- CaNi4O8 in R-3m: DFT-HSE06 calculated HOMO-LUMO gap 1.485 eV, largest atomic spin magnetic moment 1.695 μB
- Pb₄Sn₂S₃Se₃ in Cm, substitutional thallium on the lead site (Tl(Pb)) (site 1 of 4), doped with 25% thallium: DFT-r2SCAN calculated HOMO-LUMO gap 0.000 eV
- InAl₄As₃Sb₂ in Cm, neutral antimony vacancy (V(Sb)) (site 2 of 2), periodic cell with 30 atoms: DFT-HSE06 calculated HOMO-LUMO gap 0.000 eV
- Ga₂Te₅ in I4/m, substitutional chromium on the gallium site (Cr(Ga)), substituted fraction x = 1/8: DFT-HSE06 calculated HOMO-LUMO gap 0.836 eV, total spin magnetic moment of the cell 3 μB, largest atomic spin magnetic moment 3.519 μB